Zn$_{3}$HgO$_{4}$ (Pmn2$_{1}$) by HSE06 => calculated direct gap E$_{g}$^dir 1.23 eV
LiBa2Rh (R3m) by PBEsol => 300 K nanowire resistivity for a square cross section 8 nm on a side 96.1 μΩ-cm
La$_{6}$BO$_{6}$N$_{3}$ (Cmc2$_{1}$) by r2SCAN => E$_{form}$ -2.91 eV atom⁻¹
Th$_{4}$Ge$_{3}$S (R$\bar{3}$m) by r2SCAN+rVV10 => net magnetization 0.00 Bohr magnetons per atom
CdGa2GeAs4 (I-42m) by HSE06 => calculated direct gap E$_{g}$^dir 0.91 eV, calculated band gap with SOC 0.80 eV
VFe2AlB4 (Pmmm) by r2SCAN => principal plasma energy ratio ħω_p,mid/ħω_p,max 0.88, fraction of incident solar radiation absorbed by a flat surface 49 %, light transmittance τ$_{v}$ of a layer of thickness 10 nm under daylight illumination 20 %, Q$_{LSP}$ (−ε′/ε″) at 532 nm 0.00, R(532 nm) 52 %, variation of reflectance R with polarisation at 532 nm 11 points
GaBeCuSe$_{3}$ (Cm) by r2SCAN => lattice contribution to the thermal conductivity along a at 300 K (Boltzmann transport, r2SCAN functional) 10.12 W/m-K, b-axis κ$_{l}$ at T = 300 K obtained by solving the BTE with the r²SCAN functional 12.18 W/m-K, c-axis κ$_{lat}$ at 300 K from first-principles Boltzmann transport (r²SCAN) 9.16 W/m-K, phonon mean free path at 50% cumulative lattice thermal conductivity at 300 K (BTE, r2SCAN) 153.3 nm, isotopically pure average lattice thermal conductivity at 300 K (r2SCAN, BTE) 10.79 W/m-K, τ$_{4ph}$⁻¹/τ$_{tot}$⁻¹ for heat-carrying modes (r2SCAN-BTE, T = 300 K) 11.2 %
Be$_{3}$AuIr$_{2}$ (P4/mmm) by r2SCAN => root-mean-square band velocity at E$_{F}$ 10.77 10⁵ m/s, a-axis plasma frequency 7.24 eV, plasma frequency along the b axis 7.24 eV, unscreened plasma frequency along c 5.39 eV
Ca3SbBO3 (P63/mmc) by HSE06 => calculated direct gap E$_{g}$^dir 3.22 eV
GaFe$_{8}$Hf$_{3}$ (P3m1) by r2SCAN => E$_{form}$ -0.18 eV atom⁻¹
CaAuBi (F-43m) by PBEsol => net magnetization 0.00 Bohr magnetons per atom
ZnMgTeSe (R3m), temperature: 300, mass of: Mg, mass: 114.8 by Boltzmann equation in r2SCAN+rVV10, with Mg's mass set to 114.8 => average lattice thermal conductivity at 300 K (BTE, r2SCAN) with the atomic mass of one element changed 10.25 W/m-K, r2SCAN Boltzmann-transport lattice thermal conductivity κ$_{l}$ along the best-conducting direction at 300 K after mass substitution on one element 11.20 W/m-K, κ$_{lat}$ along the lowest-conductivity axis (T = 300 K, BTE, r²SCAN, mass of one atomic species changed) 8.35 W/m-K, κ$_{L}$,max/κ$_{L}$,min at 300 K (r²SCAN, BTE, mass of one element modified) 1.34, direction-averaged κ$_{L}$ at 300 K without isotope scattering (r2SCAN phonon BTE, modified atomic mass for one element) 10.74 W/m-K, average phonon linewidth-to-frequency ratio at 300 K from the r2SCAN Boltzmann transport equation with the mass of one element modified 1.15 %